Calculated properties

r2SCAN+rVV10 with independent particles and HSE06's gap, where absorption reaches 1 per μm gives KCdAs [P63/mmc] an absorption onset (α = 1 μm⁻¹) of 0.56 eV.

r2SCAN with independent particles and HSE06's gap, where absorption reaches 1 per μm gives Ga2As2H2ICl [P3m1] an absorption onset (α = 1 μm⁻¹) of 1.50 eV.

r2SCAN+rVV10 with independent particles and HSE06's gap, where absorption reaches 1 per μm gives orthorhombic Rb2 Te2 [#55] (remark: by direct transitions alone, 0.39 eV above the indirect gap) an absorption onset (α = 1 μm⁻¹) of 1.30 eV.

r2SCAN+U with independent particles and r2SCAN+U's gap, where absorption reaches 1 per μm predicts that rhombohedral Ca2 Fe1 O6 Os1 [#155] (remark: by direct transitions alone, 0.05 eV above the indirect gap) has an absorption onset (α = 1 μm⁻¹) of 1.33 eV.

r2SCAN with independent particles and G0W0's gap, where absorption reaches 1 per μm predicts that monoclinic N1 Nb1 O3 Zr1 [#14] (gap: G0W0, wavelength: 589, thickness: 500) (remark: by direct transitions alone, 0.06 eV above the indirect gap) has an absorption onset (α = 1 μm⁻¹) of 3.17 eV.

r2SCAN with independent particles and HSE06's gap, where absorption reaches 1 per μm gives K8ZnTe2Se4 [I-4] (remark: by direct transitions alone, 1.07 eV above the indirect gap) an absorption onset (α = 1 μm⁻¹) of 1.94 eV.

r2SCAN+rVV10 with independent particles and HSE06's gap, where absorption reaches 1 per μm gives hexagonal S2 W1 [#190] (gap: HSE06, wavelength: 589, thickness: 500) (remark: by direct transitions alone, 0.62 eV above the indirect gap) an absorption onset (α = 1 μm⁻¹) of 2.42 eV.

r2SCAN with independent particles and HSE06's gap, where absorption reaches 1 per μm predicts that monoclinic As5 Si1 [#10] (gap: HSE06, wavelength: 589, thickness: 500) (remark: by direct transitions alone, 0.24 eV above the indirect gap) has an absorption onset (α = 1 μm⁻¹) of 1.16 eV.

r2SCAN+U with independent particles and HSE06's gap, where absorption reaches 1 per μm predicts that trigonal Nb2 O9 V4 [#165] (gap: HSE06, wavelength: 633, thickness: 200) (remark: by direct transitions alone, 0.05 eV above the indirect gap) has an absorption onset (α = 1 μm⁻¹) of 1.41 eV.

r2SCAN with independent particles and r2SCANh's gap, where absorption reaches 1 per μm gives monoclinic Ba3 N1 Nb5 O14 [#7] (gap: own, wavelength: 589, thickness: 500) (remark: 0.52 eV above the gap) an absorption onset (α = 1 μm⁻¹) of 2.73 eV.